Compound, Case, Theory, Remark, Lattice constant along the metal-oxygen chain axis [Å], Lattice constant along the halogen-bridged axis [Å], Thickness between its outer atomic planes [Å], Metal dimerization (long minus short metal-metal distance across the halogen bridges) [Å], In-plane 2D polarization [pC/m], Effective charge of a metal atom over its polar displacement [e]
an NbOI2-type monolayer of NbOCl2, "at +4% strain along the metal-oxygen chain axis with the other axis held, relaxed from a polar start", DFT-PBEsol, not checked against measurements, 4.023, 6.650, 3.84, 0.787, 242, 8.6
monolayer NbOBr2 in the NbOI2 structure, "at +4% biaxial strain, relaxed from a polar start", DFT-PBEsol, not checked against measurements, 4.018, 7.244, 4.08, 1.044, 215, 8.7